Calculated properties

* Cs3RbCr2Br9 (P-3m1, No. 164): HSE06 hybrid DFT calculated band gap 0.45 eV
* ordered Zr0.5Ti0.5Ir (Cmcm, No. 63): r2SCAN meta-GGA field gradient Vzz (Zr) -3.45 ×10²¹ V/m², field gradient's asymmetry (Zr) 0.44, quadrupole coupling size (Zr) 14.7 MHz, highest NQR line (Zr) 4.25 MHz, field gradient Vzz (Ti) 2.13 ×10²¹ V/m², field gradient's asymmetry (Ti) 0.26